First-principles data

Within G0W0@ωB97X-D3(BJ)//ωB97X-D3(BJ), gaseous IrH(PF3)3 (name: hydridotris(trifluorophosphine)iridium) (remark: not checked against measurements) is found to have a vertical ionization energy from occupied level 13 (counted from the HOMO, degenerate levels as one) of 18.9 eV, a vertical ionization energy from occupied level 14 (counted from the HOMO, degenerate levels as one) of 19.6 eV, a vertical ionization energy from occupied level 15 (counted from the HOMO, degenerate levels as one) of 19.8 eV, a vertical ionization energy from occupied level 16 (counted from the HOMO, degenerate levels as one) of 22.9 eV, a vertical ionization energy from occupied level 17 (counted from the HOMO, degenerate levels as one) of 38.7 eV and a vertical ionization energy from occupied level 18 (counted from the HOMO, degenerate levels as one) of 40.2 eV.
Within r2SCAN+rVV10, the band of the Si-O stretch of O bonded to La and Si (the lower in wavenumber of 2 such; one mode per cell) at the reacting site after the step La-O-H* + Hf(NMe2)4 → La-O-Hf(NMe2)3* + HNMe2 (earlier: LaCp3 binds at O-H and loses Cp as CpH, then H2O replaces the grafted group's Cp with OH, releasing CpH (twice)) on α-cristobalite SiO2(101) with 4.9 single silanols per nm² (1.6 nm² cell) (remark: not checked against measurements; other bonds also changed, which the equation doesn't show; the product may have lower forms) is found to have an IR intensity per cell with the field normal to the surface of 13 km/mol.
Within LDA on r2SCAN+rVV10 geometries, a freestanding Hf0.5Zr0.5O2 membrane with (001) faces and 6 cation layers, derived from the polar oIII polymorph (Pca2_1) (polar c axis, alternate Hf and Zr layers, 1 × 2 in-plane cell, OH⁻/H⁺ passivation (2 of each, OH⁻ on the positive face, H⁺ on the negative face), 2 Dy-for-Hf substitution and 1 O vacancy per 53 Å² cell, dopants in the outermost cation plane at the negative face) (remark: not checked against measurements; includes a lasting rearrangement of the host) is found to have a Dy solution energy with bixbyite Dy2O3 as the Dy source and monoclinic HfO2 as the sink of -0.472 eV per Dy.
Pd impurity in cobalt disilicide (No. 225) (chemical potentials bounded by the elemental phases or spontaneous vacancy formation, competing compounds not considered) was studied in optB86b-vdW on r2SCAN geometries (remark: not checked against measurements; this route is in doubt), where its activation energy for interstitial diffusion at equilibrium under Co-rich conditions, referenced to the most stable site equals 2.66 eV and its activation energy for interstitial diffusion at equilibrium under Si-rich conditions, referenced to the most stable site equals 3.33 eV.
WO(OH)2F2 + H2O → WO(OH)3F + HF (gas-phase protonolysis) was studied in transition-state theory with Eckart tunneling on PW6B95-D3(BJ)//ωB97X-D3(BJ) (remark: the same calculation in ωB97M-V missed its lab check on rates), where its log10 k_HPL at 100 °C (k in cm³/molecule/s) equals -15.4, its log10 k_HPL at 200 °C (k in cm³/molecule/s) equals -15.2, its log10 k_HPL at 300 °C (k in cm³/molecule/s) equals -15.0 and its log10 k_HPL at 400 °C (k in cm³/molecule/s) equals -14.9.
Within ωB97M-V//ωB97X-D3(BJ), MoO(OH)2Cl2 + H2O → MoO(OH)3Cl + HCl (gas-phase protonolysis) is found to have an Eckart κ(T) for the highest transition state at T = 100 °C of 1, an Eckart κ(T) for the highest transition state at T = 200 °C of 1, an Eckart κ(T) for the highest transition state at T = 300 °C of 1 and an Eckart κ(T) for the highest transition state at T = 400 °C of 1.
Within HSE06-D3(BJ)//r2SCAN+rVV10, the reaction AlCl3(g) + H* → AlCl2* + HCl(g) (exchange with a surface group; the molecule's Cl atom bonds to the surface group's H atom, and the rest of the molecule stays on the surface) at a surface N atom on H-covered InN(000-1) (H on three top atoms in four, 1.30 nm² cell) (remark: not checked against measurements) is found to have an adsorption energy prior to reaction, negative for binding of -4.10 eV, a reaction energy after desorption of the gaseous product, relative to the separated reactants of -0.70 eV, an E(adsorbed products) − E(separated reactants), before desorption of -1.13 eV and a desorption energy of the gaseous product of 0.43 eV.
the gas-phase dissociative electron attachment e⁻ + Cu(dmae)2 → Cu(dmae)⁻ + dmae (dmae: 2-dimethylaminoethoxo) was studied in B2GP-PLYP-D3(BJ)//ωB97X-D3(BJ) (remark: not checked against measurements), where its thermodynamic threshold (T = 0 K) equals 2.93 eV.
Within RPBE on r2SCAN+rVV10 geometries, the short-circuited Ir/o-Hf0.5Zr0.5O2/Ir heterostructure (polar Pca2_1 phase, all layers (111)-oriented) (6 cation planes thick, ordered alloy, fcc Ir strained to fit the film, abrupt single-domain model, polarization counted from cubic fluorite, with 1/2 O removed and 1/2 F added for each outermost cation at its top interface) (remark: not checked against measurements) is found to have a difference in average electron barrier height of the two interfaces (polarization up minus down) of 0.03 eV and a ΔE (P_up state minus P_down state) of 0.01 J/m^2.
the H3O⁺-assisted cleavage of the Si–N bond of Si(NH2)2(OH)-NH2 (a Si3N4 model cluster) by HF in water (associative route in 1 M pre-associated etchant with 3 extra explicit solvent waters, an alternative to the lowest-lying route located) was studied in DLPNO-CCSD(T)/CBS//B3LYP-D4 plus ωB97M-V/SMD solvation (remark: this method missed its lab check; ωB97M-V's Si-N barriers are far below those from measured etch rates), where its Gibbs energy of activation at 25 °C taken as the largest increase from the reactants or any preceding minimum equals 39.6 kJ/mol.
Interstitial F in MoP (P-6m2) (under 1 bar each of HF and H2, if no compound forms) was studied in r2SCAN+rVV10 on rescaled r2SCAN geometries (remark: not checked against measurements), where its log10 of the equilibrium concentration of dissolved F in atoms per host atom at 100 °C equals -49.8, its log10 of the equilibrium concentration of dissolved F in atoms per host atom at 400 °C equals -30.0 and its log10 of the equilibrium concentration of dissolved F in atoms per host atom at 800 °C equals -20.7.
Within HSE06, oxygen vacancy near the interface of (1-100)-oriented GaN with SiO2 (distance from interface 1 into the amorphous SiO2: 0.7 Å) (remark: one site in one model; shallow levels aren't counted) is found to have an energetically favoured charge state with E_F at the top of the GaN valence band of 2 e and a q (E_F at GaN CBM) of 0.00 e.